Calculated properties

Ru(0001), with a quarter layer of O in hcp hollows (2×2), surface Ru atom (bonded to 9 Ru, and to N of the adsorbate; 1.1 Å below the adsorbate-free surface's top heavy atom) beside intact adsorbed HNEtMe, coverage 0.99 per nm²
functional: PBEsol ΔSCF on r2SCAN+rVV10 geometries
remark: its lab check passed, but had no case like this
core-level Ru 3d5/2 binding energy (from the Fermi level, calibrated to one measured line): 279.72 eV
core-level Ru 3d5/2 binding-energy shift (relative to the substrate's own line): -0.27 eV